RuZr₆O in P-1, triclinic
functional: r2SCAN
modulus of rigidity (G): 65 GPa
Young's modulus of elasticity: 167 GPa

Ru₇SnO₁₆ in Cmmm, orthorhombic
functional: r2SCAN
modulus of rigidity (G): 107 GPa
Young's modulus of elasticity: 281 GPa

MoSeS (molybdenum sulfide selenide) in P-3m1, trigonal
functional: r²SCAN+rVV10
modulus of rigidity (G): 29 GPa
Young's modulus of elasticity: 74 GPa

A-site-ordered spinel Cr₄InCuS₈
functional: r2SCAN
modulus of rigidity (G): 41 GPa
Young's modulus of elasticity: 107 GPa

FeCo2Pd2Pt in Amm2
functional: r2SCAN
modulus of rigidity (G): 83 GPa
Young's modulus of elasticity: 217 GPa

Cr₅Si₃ in F222, orthorhombic
functional: r2SCAN
modulus of rigidity (G): 82 GPa
Young's modulus of elasticity: 199 GPa

V₂Fe₄CdO₁₂ in P6₃/mmc, hexagonal
functional: r²SCAN+U
modulus of rigidity (G): 42 GPa
Young's modulus of elasticity: 116 GPa

NiPd3Cu2 in Cmmm
functional: PBEsol
modulus of rigidity (G): 44 GPa
Young's modulus of elasticity: 124 GPa

MnCs₂Cl₆ in Fm-3m, cubic
functional: r²SCAN+U+rVV10
modulus of rigidity (G): 8 GPa
Young's modulus of elasticity: 21 GPa

Ag₃Ge₅P₆ in I-43m, cubic
functional: r2SCAN
modulus of rigidity (G): 41 GPa
Young's modulus of elasticity: 103 GPa

Fe₃Ti₂Si in P6₃/mmc, hexagonal
functional: r2SCAN
modulus of rigidity (G): 112 GPa
Young's modulus of elasticity: 274 GPa

Sr2Bi2O7 in Imma
functional: r²SCAN+rVV10
modulus of rigidity (G): 66 GPa
Young's modulus of elasticity: 167 GPa

W₃Mg₂Na₁₂O₁₇ in P-1, triclinic
functional: r²SCAN+rVV10
modulus of rigidity (G): 62 GPa
Young's modulus of elasticity: 149 GPa

Mn₉Li₂GeO₁₂ in P3m1, trigonal
functional: r²SCAN+U
modulus of rigidity (G): 27 GPa
Young's modulus of elasticity: 74 GPa

BeFe₄V₂Si in R-3m, rhombohedral
functional: r2SCAN
modulus of rigidity (G): 172 GPa
Young's modulus of elasticity: 423 GPa

Co₃Si₅ in C2/m, monoclinic
functional: r2SCAN
modulus of rigidity (G): 105 GPa
Young's modulus of elasticity: 271 GPa